First-principles data

SOGGA gives the (110) Hf4C3N surface [P4/mmm] (slab thickness = 9.2 Å) a WF of 3.45 eV.
DFT (PBEsol) gives a substitutional Zr impurity at the La site (next to 4 Ag, 6 La and 4 Mg) in Mg2La3Ag intermetallic [C2/m] (substituted fraction x = 1/12) an electronic density of states near the Fermi level (within about 0.4 eV) of 1.051 states/eV per atom.
DFT (PBEsol) predicts that Sc3ZnN (scandium zinc nitride) [Imma] has a bulk modulus B0 of 112 GPa.
N12 predicts that a neutral vacancy on the K sublattice in K2NaIrCl6 (potassium sodium iridium chloride) [I4/m] (30 atoms per supercell) has a net spin magnetic moment per cell of 1 Bohr magnetons and a highest spin magnetic moment among all atomic sites of 0.274 Bohr magnetons.